Computed values

The band of the Ru-O stretch of O bonded to C and Ru (mixed with the skeletal bend at Ru bonded to four O; one mode per cell) at the reacting site after the step O-Ru(C5H5)* + HCOOH → O-Ru(O2CH)* + CpH (earlier: RuCp2 binds at O-H and loses Cp as CpH) on low-cristobalite SiO2(101) (single-silanol coverage: 4.9 nm⁻²) (1.6 nm² cell) was studied in GGA-PBEsol (remark: such values missed their lab check in r2SCAN+rVV10; the product may have lower forms; less sure, as it couples to atoms that were held), where its harmonic frequency ω equals 409 1/cm.